* ordered Cd<sub>0.875</sub>Zn<sub>0.125</sub>S<sub>0.875</sub>Te<sub>0.125</sub> (R3m), v<sub>S</sub><sup>×</sup> center (site 6 of 7), supercell size: 48 atoms: EV93 calculated widest gap near the Fermi level 0.308 eV, calculated gap between filled and empty levels 0.308 eV